Computed values

Within r2SCAN, tetragonal ordered In2Se2.5S0.5 (space group I-4m2, no. 119) is found to have a modulus of rigidity of 17 GPa and an elastic modulus (E) of 47 GPa.
monoclinic ZnCdAgTe3 (space group C2/m, no. 12) was studied in r2SCAN+rVV10, where its modulus of rigidity equals 14 GPa and its elastic modulus (E) equals 37 GPa.
Within r2SCAN, rhombohedral Ga3CuCa2P4 (space group R3m, no. 160) is found to have a modulus of rigidity of 55 GPa and an elastic modulus (E) of 132 GPa.
Within r2SCAN, cubic ReScBa2O6 (space group Fm-3m, no. 225) is found to have a modulus of rigidity of 86 GPa and an elastic modulus (E) of 219 GPa.